DFT results

r2SCAN gives the Ga2 Sr1(0001) surface (P6/mmm) a surface energy σ of 1.1 J/m^2.
As measured, BaS (Fm-3m) has a band gap of 4.0 eV. DD-RSH-CAM gives B1 BaS a calculated band gap energy E$_g$ from DD-RSH-CAM of 3.91 eV.
HSE06 predicts that In2 S5 (C2/m) has a calculated bandgap of 1.4 eV.
BEEF-vdW gives Ag3 Ca3 Zn8 (Immm) (compare: mixture) (remark: relaxed again to a volume 10% larger than its try's) a BEEF-vdW formation energy of -0.255 eV per atom, a BEEF-vdW ensemble standard deviation of the formation energy of 0.077 eV per atom, an uncertainty in the energy above the competing-phase mixture of 16 meV per atom and a fraction of the ensemble in which it is lower in energy than the mixture of competing phases of 57 %.
r2SCAN gives BiInSeS2 (P21/m) an atomic volume of 27 Å^3/atom.
r2SCAN predicts that Cd1 In5 O8 (F$\bar{4}$3m) has a D$_{calc}$ of 6.88 g/cc, an energy relative to competing phases of 54 meV per atom, an energy of cohesion of 4.25 eV per atom and a DOS at the Fermi level of 0.08 per eV per atom.
r2SCAN+rVV10 predicts that Ge1 Os1 Th2 (P2$_1$/m) has a calculated bandgap of 0.0 eV.
r2SCAN+rVV10 predicts that the C2 La1 O6 Tl1(10$\bar{1}$) surface (C2/c) (remark: perhaps lowered by a distortion) has a surface energy σ of 0.4 J/m^2.
r2SCAN gives a neutral Cd vacancy (V$_\text{Cd}$) in Cd1 Mg1 Se2 (P$\bar{4}$m2) (Cd-rich growth conditions) an E$_f$ of 3.7 eV.
r2SCAN+U gives LaFeTeO6 (P312) an elastic shear modulus of 56 GPa and a Young's modulus E of 148 GPa.
r2SCAN gives Rh1 S1 Sn1 (P2$_1$/c) an atomic volume of 19 Å^3/atom.
r2SCAN+rVV10, against HSE06's band edges predicts that S at an interstitial site (S$_\text{i}$) in dehydroxylated pyrophyllite (Al$_2$Si$_4$O$_{11}$) has a donor depth below E$_c$ of 4.59 eV, an E$_A$ − E$_V$ of 3.23 eV and a distance of the deepest charge transition level from the closer band edge of 2.88 eV.
HSE06 predicts that La2 O9 Ti3 (C2/m) has a calculated E$_{gap}$ with SO coupling of 3.57 eV.
r2SCAN predicts that the (0001) surface of CaGaGeH (P3m1) has a surface energy σ of 0.7 J/m^2.
r2SCAN gives L12 MnZn$_3$ (Pm$\bar{3}$m) an elastic shear modulus of 60 GPa and a Young's modulus E of 149 GPa.
r2SCAN gives Al2 Co3 Ga2 (R$\bar{3}$m) a net transport spin polarization along the majority-spin direction of 0.00 %, an ω$_p$,min over all directions of 2.30 eV, a ħω_p (largest principal component) of 3.42 eV, a product of bulk resistivity and electron mean free path of 18.8 10⁻¹⁶ Ω m², a ρ × λ (best axis) of 15.9 10⁻¹⁶ Ω m² and a resistivity–mean free path product along the least favorable axis of 29.6 10⁻¹⁶ Ω m².
HSE06 gives stannite CuZn$_2$InSe$_4$ a calculated minimum direct band gap of 1.48 eV.
the study of doping limits (r2SCAN+rVV10, against HSE06's band edges) gives Te3 Y2 (Fddd) an n-type doping limit (E$_{CBM}$ − E$_F$) of -0.93 eV, a p-type pinning energy relative to the VBM of 0.16 eV and a lower of the two doping limits, each measured into the gap from its band edge of -0.93 eV.
r2SCAN predicts that interstitial O in WC-type NbN (P-6m2) has an E$_b$ of one added O atom of -0.08 eV, a volume occupied by a single inserted O atom of 10.3 Å^3 and a M$_{tot}$(host cell + one O atom) − M$_{tot}$(host cell) of 0.00 Bohr magnetons.
r2SCAN predicts that a neutral In vacancy (V$_\text{In}$) in Gd2 In1 Pd2 (P4/mbm) has a change in net spin moment caused by a single vacancy of 0.00 Bohr magnetons.
r2SCAN predicts that a neutral Zn vacancy in Sr2Pd7ZnP3 (I-4m2) (Zn-rich) has an E$_f$ of 2.4 eV.
r2SCAN predicts that As1 Cu1 Ge1 Te1 (Pca2$_1$) has a formation energy per atom of -0.1 eV per atom.
r2SCAN+rVV10 predicts that Cd2 Mg1 S1 Te2 (Cmc2$_1$) has a net spin moment of 0.0 μB per atom.
r2SCAN predicts that the As1 Li1 Zn1(001) surface (P4/nmm) has a surface energy σ of 0.3 J/m^2.
HSE06 with spin-orbit coupling predicts that Hg4 Mg1 Se5 (I$\bar{4}$m2) has an E$_g$,dir − E$_g$ (HSE06+SOC) of 0.00 eV and a decrease in the HSE06 bandgap on including SOC of 0.11 eV.
a fit to the RPA's screening (on r2SCAN's bands) gives Br3 Rb1 Zn1 (P2$_1$) an inverse screening length of 1.14 Å⁻¹.
r2SCAN predicts that C18 Mo1 Rh17 V36 (P$\bar{6}$m2) has a net spin moment of 0.0 μB per atom.
r2SCAN gives Mg7NbO6(O2)5 (R3) an elastic shear modulus of 76 GPa and a Young's modulus E of 192 GPa.
r2SCAN predicts that As1 Cu1 O4 (C2/c) has a mass loss as O$_2$ in the first decomposition step of 4.0 %.
r2SCAN+rVV10 gives the As1 Cd1 Sb1(12$\bar{3}$1) surface (P3m1) (remark: perhaps lowered by a distortion) a surface energy σ of 0.5 J/m^2.
r2SCAN+U gives Fe1 Ni2 O6 Sb1 (R3) a D$_{calc}$ of 6.20 g/cc and an energy relative to competing phases of 21 meV per atom.
r2SCAN gives B1 Ca1 N2 Na1 (Pnma) a net spin moment of 0.0 μB per atom.